DFT results

single Si atom adsorbed on the (103) surface (Mo/Si termination) of C11b-structured MoSi₂, ideal truncation of the bulk crystal by r2SCAN + transition-state theory with r2SCAN vibrations (remark: this method missed its lab check on pure metals' adatoms; may include the magnetism of the slab's underside; this ideal face wouldn't be stable in equilibrium) → log10 of the [010]-direction defect diffusion coefficient in cm²/s at 300 °C -7.9